Mg 6-mer on Si(111) with a complete CH₃ termination of one CH₃ on every top Si atom, minimum-energy surface-parallel geometry | r2SCAN+rVV10 | shortest Mg-Mg bond length in the cluster: 3.17 angstrom | minimum distance to surface H atoms: 3.26 angstrom | Q_Bader of the cluster: 0.22 e | Hirshfeld-partitioned net spin moment on the supported cluster: 0.0 μB | metal–support adhesion energy of the whole cluster, with the free cluster held in its adsorbed shape (positive if bound): 0.92 eV